Simulation summary

| Formula | System | Method | Remark | Log10 of the net rate per site in s⁻¹, ignoring competing reactions (150 °C) | Log10 of the net rate per site in s⁻¹, ignoring competing reactions (250 °C) | Log10 of the net rate per site in s⁻¹, ignoring competing reactions (350 °C) |
|---|---|---|---|---|---|---|
| clean ruthenium (0001) surface | reaction [C2H5S]* + Ru(EtCp)2 → EtCp* + [C2H5S]Ru(EtCp) (Ru(EtCp)2 = bis(ethylcyclopentadienyl)ruthenium) at a full inhibitor layer of ethanethiol (bound by EtSH → C2H5S* + ½ H2; 6.3 per nm²), less one molecule per cell,, 1.57 nm² surface unit cell, gas-phase pressure of 10 Pa | transition-state theory on optB88-vdW//r2SCAN+rVV10 | not checked against measurements; from a constrained structure, not a true saddle; the final products' energy is unknown; with estimated vibrations | -51.4 | -41.9 | -35.4 |